First-principles data

bare ruthenium(0001), reaction Ru(EtCp)(dmpd) → C14H19Ru* + H* (by C-H scission; Ru(EtCp)(dmpd) = (2,4-dimethylpentadienyl)(ethylcyclopentadienyl)ruthenium) at a full inhibitor layer of bis(dimethylamino)dimethylsilane (bound by SiMe2(NMe2)2 → SiC6H17N2* + ½ H2; 1.9 per nm²), less one molecule per cell,, 1.57 nm² of surface per supercell | rev-vdW-DF2//r²SCAN+rVV10 (remark: not checked against measurements) | reaction energy (from the separated reactants to the adsorbed products) -1.36 eV